Sc$_4$Mn$_2$Fe$_2$Si$_3$Ge [Pm] ((010)-plane biaxial strain: +3%, cell clamped out of plane) was studied in PBEsol, where its calculated band gap equals 0.0 eV.

Ca$_4$Pd$_3$PtZn$_2$ intermetallic [C2] was studied in r2SCAN, where its density of states within about 0.2 eV of the Fermi level equals 0.384 states/eV per atom, its shear modulus (Hill average) equals 30.10 GPa, its Young's modulus (Hill average) equals 79.38 GPa, its Poisson's ratio (Hill average) equals 0.319, its longitudinal speed of sound in a polycrystal equals 4.223 km/s and its transverse speed of sound in a polycrystal equals 2.179 km/s.

Within PBEsol, Pt$_3$Ni$_2$ intermetallic [P$\bar{1}$] (FM spin arrangement) is found to have an energy of formation of -0.1 eV/atom.

CaV$_2$In$_4$ intermetallic [I4/mmm] was studied in PET-OMat-S (machine-learned potential) (remark: not the ground state), where its energy of formation equals 0.0 eV/atom.

Within EAM (force field), FePt$_2$Ni intermetallic [P4/mmm] (+0.75% isotropic strain within the (001) plane) is found to have a volume of 13 Å³/atom.

Within PBEsol, the vanadium zinc aluminum carbide V$_4$ZnAlC$_2$ [P$\bar{6}$m2] is found to have a volume of 12 Å³/atom.

the hafnium niobium chromium nitride HfNbCrN$_3$ [C2/m] was studied in HSE12s (remark: not the ground state; doubtful: it includes the strain energy of another functional's geometry), where its energy relative to the Imm2 order equals -33.94 meV/atom.

Within HSE06, rock-salt ScN [Fm$\bar{3}$m] (+0.75% isotropic strain within the (110) plane) is found to have a calculated smallest direct gap of 1.954 eV, an energy relative to the unstrained cell of 2.003 meV/atom and a mean in-plane stress, positive in tension of 3.744 GPa. In the lab, unstrained ScN (rock-salt, Fm-3m) shows a smallest direct gap of 2.1 eV.

Within PBEsol, orthorhombic KCNS (+2% uniaxial strain parallel to [100]) (remark: doubtful) is found to have a hole mass (harmonic mean over directions) of 1.493 m_e.

Within HSE06, Ag$_2$HgSiSeTe$_3$ [Cm] (ordered, space group Cm, 50% unlike pairs) is found to have a calculated band gap of 0.0 eV.

Within WC, MnFe$_2$Al$_3$ intermetallic [Cmmm] (P = 8 GPa) is found to have a density of states within about 0.2 eV of the Fermi level of 0.930 states/eV per atom, a spin polarisation near the Fermi level of -67.83 % and a largest spin moment on one atom of 2.005 μB.

Within LDA, Cu$_7$Ag$_2$ intermetallic [P$\bar{3}$1m] (shear strain of +4.5% between the [0001] and [1$\bar{1}$00] directions) is found to have a density of states within about 0.2 eV of the Fermi level of 0.269 states/eV per atom.

the rubidium cadmium tin telluride Rb$_2$CdSnTe$_4$ [I$\bar{4}$2m] was studied in PBEsol, where its elastic Debye temperature equals 134.4 K.

Within PBEsol, the cesium potassium silver antimonide Cs$_3$K$_2$AgSb$_2$ [R$\bar{3}$m] is found to have an energy of formation of -0.4 eV/atom.

WTiSSe$_3$ [C2/m] (P = 2 GPa) was studied in r²SCAN+D3(BJ), where its density of states within about 0.4 eV of the Fermi level equals 0.497 states/eV per atom.

Within LDA, the lithium tantalum oxide Li$_7$TaO$_6$ [R3] (-0.5% isotropic strain within the (10$\bar{1}$0) plane) (remark: doubtful: the differences between the cells may be largely numerical noise or rounding) is found to have a mean electron mass of 2.27 m_e.